gaseous IrCp(CO)(NCMe)⁺, doublet, cation of: (acetonitrile)(carbonyl)(cyclopentadienyl)iridium
functional: ωB97X-D3(BJ)
Hirshfeld spin population on the carbonyl ligand: 0.10
Hirshfeld spin population on the acetonitrile ligand: 0.07

gaseous SiH2(CO)⁻, doublet, anion of: carbonyldihydridosilicon
functional: ωB97X-D3(BJ)
Hirshfeld spin population on the carbonyl ligand: 0.79

gaseous RhCp(CO)(SMe2)⁻, doublet, anion of: carbonyl(cyclopentadienyl)(dimethyl sulfide)rhodium
functional: ωB97X-D3(BJ)
Hirshfeld spin population on the carbonyl ligand: 0.05
Hirshfeld spin population on the dimethyl sulfide ligand: 0.10

gaseous CoCp(CO)(N2)⁺, doublet, cation of: carbonyl(cyclopentadienyl)(dinitrogen)cobalt
functional: ωB97X-D3(BJ)
Hirshfeld spin population on the carbonyl ligand: 0.01
Hirshfeld spin population on the dinitrogen ligand: 0.01

gaseous IrCp(CO)(NMe3)⁺, doublet, cation of: carbonyl(cyclopentadienyl)(trimethylamine)iridium
functional: ωB97X-D3(BJ)
Hirshfeld spin population on the carbonyl ligand: 0.10
Hirshfeld spin population on the trimethylamine ligand: 0.05

gaseous RhCp(CO)(CNMe)⁺, doublet, cation of: carbonyl(cyclopentadienyl)(methyl isocyanide)rhodium
functional: ωB97X-D3(BJ)
Hirshfeld spin population on the carbonyl ligand: 0.06
Hirshfeld spin population on the methyl isocyanide ligand: 0.05

gaseous RhCp(CO)(NMe3)⁺, doublet, cation of: carbonyl(cyclopentadienyl)(trimethylamine)rhodium
functional: ωB97X-D3(BJ)
Hirshfeld spin population on the carbonyl ligand: 0.05
Hirshfeld spin population on the trimethylamine ligand: 0.04